Formula, System, Method, Remark, Result
α-cristobalite SiO₂(101) surface with OSiMe3 and OH densities of 2.4 and 2.4 nm⁻², "reaction O-H* + InMe3 → O-InMe2* + CH4 (first ligand exchange), cell area 1.63 nm²", HSE06-D3(BJ)//r2SCAN+rVV10 with a ωB97M-V cluster correction, r2SCAN+rVV10 missed its lab check on barriers, "ΔE‡ relative to the adsorbed reactants 0.89 eV; saddle-point energy relative to the reactant asymptote 0.16 eV; back-reaction barrier from the surface-bound products 1.55 eV; overall barrier for reaction and desorption, taken as the largest uphill energy difference from any earlier to any later state 0.89 eV"
SiO₂/Al₀.₂₅Ga₀.₇₅N system (polar Al₀.₂₅Ga₀.₇₅N orientations), Al atom (bonded to 4 N at 1.79 to 1.90 Å; 1.8 Å from the defect's centre; 1.5 Å into the Al0.25Ga0.75N from the interface at the N face (000-1) of Al0.25Ga0.75N) at an N dangling bond (backed by two Ga and one Al) (charge -1; 1.0 Å into the Al0.25Ga0.75N from the interface at the N face (000-1) of Al0.25Ga0.75N) in a stack, PBEsol ΔSCF on HSE06 geometries, atoms' shifts narrowly missed their lab check; one small model of the interface; the frozen core made Al's shifts 12% off in test molecules, "E_B(Al 2p) − ⟨E_B⟩(Al 2p inside defect-free Al₀.₂₅Ga₀.₇₅N) -1.16 eV; initial-state (IS) core-level shift ΔE_IS of Al 2p, with the mean binding energy inside the defect-free Al₀.₂₅Ga₀.₇₅N taken as zero -1.29 eV; screening contribution to the Al 2p core-level shift, referenced to the average inside the Al₀.₂₅Ga₀.₇₅N without the defect 0.13 eV"
the intermediate in the aqueous cleavage of the Si-O bond of Si(OSiH3)(OH)2-OH (a cluster model of SiO2) by OH⁻, "3 further explicit waters, etchant at 1 mol/L, associative path; at this point: adduct", B3LYP-D4/C-PCM, -, distance between the central Si and the leaving O 1.691 Å
Ge(110) surface with each topmost Ge atom bonded to one H atom, "etch step (*Ge)(*GeH)GeBr2 + HBr(g) → (*Ge)GeBr3 + *GeH2 (HBr breaking the Ge-Ge chain bond; once the site has reacted with 1 HBr), cell area 1.36 nm²", r2SCAN+rVV10, other bonds change too, Ge-Br distance at the transition state (a bond that the reaction forms) 3.47 Å; Ge-H distance at the transition state (a bond that the reaction forms) 1.98 Å; scissile Br–H bond length in the transition structure 1.55 Å; TS bond distance of the Ge–Ge bond cleaved in the reaction 3.38 Å